PBEsol gives Ta₂CoNiSi₂ in R3m, rhombohedral a density of states within about 0.4 eV of the Fermi level of 0.479 states/eV per atom.
PBEsol predicts that a neutral Rb vacancy in Cs2Rb in Fmmm (27-atom cell) has a density of states within about 0.4 eV of the Fermi level of 1.086 states/eV per atom.
revPBE+D3(BJ) predicts that Ge2SiC in Cm has a density of states within about 0.4 eV of the Fermi level of 0.212 states/eV per atom.
PBE gives F substituting for O in CuO in P42/mmc (1 in 16) a density of states within about 0.4 eV of the Fermi level of 0.612 states/eV per atom.
PBEsol predicts that the N_O defect (next to 2 Ti) in Ba₂TiTaO₆ in Cmmm, orthorhombic (site fraction 1/18) has a density of states within about 0.4 eV of the Fermi level of 0.181 states/eV per atom.
LDA gives Al₆CoNi₂ in P3̄1m, trigonal a density of states within about 0.4 eV of the Fermi level of 0.579 states/eV per atom.
PBEsol predicts that V substituting for Re in TiReSi in P31m (1 in 9) has a density of states within about 0.4 eV of the Fermi level of 0.423 states/eV per atom.
PBEsol gives VAlO₃ in R3̄, rhombohedral (remark: doubtful) a density of states within about 0.4 eV of the Fermi level of 0.379 states/eV per atom and a spin polarisation near the Fermi level of 90.02 %.
PBE gives the C_As defect in GaAlNAs in P3m1, trigonal (with 11.1% carbon) a density of states within about 0.4 eV of the Fermi level of 0.136 states/eV per atom.
PBE predicts that the Mo_Ti defect in C54-TiSi₂ (site fraction 1/12) has a density of states within about 0.4 eV of the Fermi level of 0.322 states/eV per atom.
PW91 gives SnGeSi in P3̄m1, trigonal a density of states within about 0.4 eV of the Fermi level of 0.083 states/eV per atom.
PBEsol predicts that the V_Ti (q = 0) defect in TiIrO₄ in Cmmm, orthorhombic (24-atom host supercell) has a density of states within about 0.4 eV of the Fermi level of 0.551 states/eV per atom.